Computed values

crystal  system  method  φ (coverage 8.9 nm⁻²) [eV]  adsorbate Bader charge, averaged over the adlayer, at 8.9 adsorbates/nm² [e]  φ (coverage 11.8 nm⁻²) [eV]  adsorbate Bader charge, averaged over the adlayer, at 11.8 adsorbates/nm² [e]
an adlayer of CH on Si-terminated Mo3Si(110)  1.35 nm² cell  rev-vdW-DF2  4.17  -1.27  4.20  -1.26